| crystal | symmetry | method | remark | result |
|---|---|---|---|---|
| barium palladium antimonide (BaPdSb) | #187 | PBEsol | without LO-TO splitting | maximum zone-center phonon frequency (no LO-TO splitting) 188 cm⁻¹ |
| Ca2BiSbO6 | R3 | SevenNet-0 (machine-learned potential) | - | GH 46.68 GPa; polycrystalline Young's modulus (Hill) 122.7 GPa; elastic tensor component C11 195.8 GPa; elastic tensor component C12 98.48 GPa; elastic tensor component C13 77.34 GPa; elastic tensor component C33 127.3 GPa |
| Ti2Au intermetallic | #139 | rMS-RPBEl | - | volume 17.0 Å3/atom |
| NbMo2In9 intermetallic | #69 | PBEsol | - | bulk modulus B0 108 GPa |